Calculated properties

At the r2SCAN level, SbO(PO4) (C2/c, monoclinic) shows a density ρ of 4.43 g/cm³, a formation energy ΔEcp relative to the most competing phases of -105 meV/atom and an E_coh per atom of 4.82 eV per atom.
According to PET-MAD, by classical dynamics at 300 K, RbPbCl3 (P4/mbm, tetragonal) (temperature: 800) has a linear thermal expansion coefficient at 300 K from molecular dynamics with a universal interatomic potential of 52.1 ×10⁻⁶ K⁻¹.